Calculated properties

| Compound | Space group | Case | Method | Remark | Work function [eV] | experimental value |
|---|---|---|---|---|---|---|
| In<sub>2</sub>MgSr<sub>3</sub> | P4/mmm, tetragonal | (110) surface plane, film 8.6 angstroms in thickness | HSE06 | - | 3.11 | - |
| Mg<sub>2</sub>Si | P-62m, hexagonal | (10-10) surface plane, film 18.2 angstroms in thickness | PBEsol | - | 3.72 | - |
| SnTi<sub>5</sub> | Cmmm, orthorhombic | (100) surface plane, film 8.0 angstroms in thickness | r2SCAN | - | 3.96 | - |
| MoTaSe<sub>3</sub>Te | Cm, monoclinic | 2D sheet, 2L | LDA | - | 5.47 | - |
| Cu<sub>4</sub>Ni<sub>5</sub> | I4/mmm, tetragonal | (001) surface plane, film 3.5 angstroms in thickness | PBEsol | - | 4.98 | - |
| face-centered cubic Pd | - | (311) surface plane, film 10.5 angstroms in thickness | r2SCAN | - | 4.87 | Pd (fcc, Fm-3m): work function = 5.12 eV |
| Ir<sub>3</sub>Ti<sub>4</sub> | P6<sub>3</sub>/m, hexagonal | (10-10) surface plane, film 12.9 angstroms in thickness | r²SCAN+SOC | - | 3.83 | - |
| InSn | P-6m2 | (11-20) surface, 4.9 Å film | HSE06 | doubtful: the cells may differ in a second way, such as a distortion that only some of them made, so their differences needn't come from the stated change | 3.96 | - |
| ordered Ba<sub>0.5</sub>Ca<sub>0.5</sub> | P4/nmm, tetragonal | (110) surface plane, film 9.9 angstroms in thickness | PBEsol | - | 2.54 | - |
| Zr3Pt2AuAl3 | P-62m | (10-10) surface, 5.9 Å film | PBEsol | - | 3.71 | - |
| Co<sub>3</sub>V | - | (0001) slab, film thickness ~14 Å | r2SCAN | doubtful | 5.01 | - |
| NiSrGe<sub>2</sub> | R-3m, rhombohedral | (11-20) surface plane, film 4.0 angstroms in thickness | r²SCAN+rVV10 | - | 3.42 | - |